DFT results

crystal	symmetry	method	result
MgZn2-type TbTc2	-	DFT (r2SCAN)	D_calc 10.72 g/cm^3; energy relative to the most stable decomposition products -123 meV/atom; DOS at E_F 1.12 per eV per atom
CsAuSn14Te14	I4/m, No. 87	r2SCAN+rVV10	D_calc 6.58 g/cm^3; energy relative to the most stable decomposition products 53 meV/atom; E_coh per atom 3.22 eV per atom; DOS at E_F 0.23 per eV per atom